## Ti2TaCu6 (space group P6/mmm)
TPSS results
DOS near E_F (about ±0.2 eV): 0.514 states/eV per atom

## Pb3GeO8 (space group P2), -4.5% biaxial strain in the (001) plane, other dimensions held
r2SCAN results
remark: doubtful
strain energy per atom: 62.07 meV per atom

## tetragonal Rh3V2 (space group I4/mmm)
r2SCAN results
density: 10.05 g/cm^3
average nearest-neighbour interatomic distance: 2.582 Å
unit cell dimension a: 2.742 Å
lattice constant c: 18.05 Å
mean distance d_avg of the 12 nearest atoms from the Rh site: 2.700 Å

## tetragonal ordered Cs0.5K0.5GaPb (space group P4mm)
r2SCAN results
E_form: -0.21 eV/atom

## ScIrCoGe (space group F-43m)
SCAN+rVV10 results
DOS near E_F (about ±0.2 eV): 0.295 states/eV per atom
mean Fermi speed: 5.275 10⁵ m/s
spin polarization near the Fermi level: 74.47 %
maximum spin magnetic moment on a single atom: 1.383 Bohr magnetons

## monoclinic BiInSb2S3Te3 (space group Pm)
mTASK results
reciprocal of the direction-averaged inverse hole effective mass: 0.391 mₑ
median of the energy distribution of optical transitions: 2.998 eV

## cubic CuLaO3
RPA@r2SCAN results
E_form: -2.13 eV/atom

## anti-ThCr2Si2-type BiGd2O2, +2% isotropic strain within the (001) plane
HSE12s results
net spin moment: 2.81 μ_B/atom